{"compound": "P_Si associated with H near the interface between SiO₂ and Si(001), model 3", "system": "3.4 Å deep in Si, measured from interface 1", "method": "HSE06", "remark": "one site in one model; one charge is only metastable; this method missed its lab check", "+1/0 CTL with respect to the VBM of Si [eV]": -0.01}
{"compound": "interstitial H near the interface of HfSiO4 on Si(001)", "system": "0.2 Å into the amorphous HfSiO4 from interface 1, the upper (001) face of Si against HfSiO4, bonded to 1 Si at charge +1, bonded to 1 Si at charge -1", "method": "r2SCAN", "remark": "one site in one model; a metastable level in HSE06; its rebonding leaves an atom further out short of a bond; its depth differs with its charge; the same calculation in HSE06 missed its lab check", "0/-1 CTL with respect to the VBM of Si [eV]": 0.32}
{"compound": "V_O–Cl complex near the Si(001)/Si₄O₅N₂ interface", "system": "at a depth of 0.3 Å in amorphous Si₄O₅N₂ from interface 1", "method": "TASK", "remark": "one site in one model; the passivant doesn't stay bonded at the defect; its depth differs with its charge; the same calculation in HSE06 missed its lab check", "0/-1 CTL with respect to the VBM of Si [eV]": 0.74}
{"compound": "oxygen vacancy near the interface of silicon (001) with Al₂O₃", "system": "0.5 Å into amorphous Al₂O₃ from interface 2, the lower Si(001) face against Al₂O₃, site bonded to 1 Al + 1 Si", "method": "HSE06", "remark": "one site in one model; a metastable level; includes a wider rearrangement of the stack; not converged with the cell's size; a lower structure may be missing; this method missed its lab check", "+2/+1 CTL with respect to the VBM of Si [eV]": 0.52, "E_c − E(+2/+1), Si [eV]": 0.61, "thermodynamic transition level ε(+2/+1) relative to the valence band maximum of amorphous Al₂O₃ [eV]": 3.90, "energy from the +2/+1 transition level up to the amorphous Al₂O₃ CBM [eV]": 1.54}
{"compound": "(V_O + 2H) defect near the interface of HfO₂ with the Si(001) substrate", "system": "depth 2.7 Å into a-HfO₂ above interface 1, the upper Si(001) face", "method": "HISS", "remark": "one site in one model; one charge is only metastable; the same calculation in HSE06 missed its lab check", "+2/+1 CTL with respect to the VBM of Si [eV]": 2.48, "+1/0 CTL with respect to the VBM of Si [eV]": -0.15}
{"compound": "vacant Si site near the boundary between Si₃N₄ and a Si(111) substrate", "system": "0.7 Å into Si from interface 1, site bonded to 1 N and 3 Si", "method": "r2SCAN", "remark": "one site in one model; a metastable level in HSE06; a nearby site is lower; a lower state of another sort isn't counted; the defect moves or rebonds away from this site; includes a wider rearrangement of the stack; the same calculation in HSE06 missed its lab check", "+2/0 CTL with respect to the VBM of Si [eV]": 0.10}
{"compound": "interstitial H near the interface of Si2N2O on Si(001)", "system": "2.7 Å into the Si from interface 1, bonded to 1 N at charge +1, bonded to 1 Si at charge -1", "method": "HISS", "remark": "one site in one model; a metastable level in HSE06; the same calculation in HSE06 missed its lab check", "0/-1 CTL with respect to the VBM of Si [eV]": 0.97}
{"compound": "O vacancy near the interfaces of Hf₀.₅Zr₀.₅O₂ over SiO₂ on Si(001)", "system": "amorphous Hf₀.₅Zr₀.₅O₂ side of the first SiO₂/Hf₀.₅Zr₀.₅O₂ boundary, interface 2, depth 1.7 Å, site coordinated to 3 Hf", "method": "HSE06", "remark": "one site in one model; a metastable level; not converged with the cell's size; a lower structure may be missing; this method missed its lab check", "+2/+1 CTL with respect to the VBM of Si [eV]": 0.72, "E_c − E(+2/+1), Si [eV]": 0.40, "thermodynamic transition level ε(+2/+1) relative to the valence band maximum of amorphous SiO₂ [eV]": 4.20, "energy from the +2/+1 transition level up to the amorphous SiO₂ CBM [eV]": 3.28, "thermodynamic transition level ε(+2/+1) relative to the valence band maximum of amorphous Hf₀.₅Zr₀.₅O₂ [eV]": 3.85, "energy from the +2/+1 transition level up to the amorphous Hf₀.₅Zr₀.₅O₂ CBM [eV]": 1.46}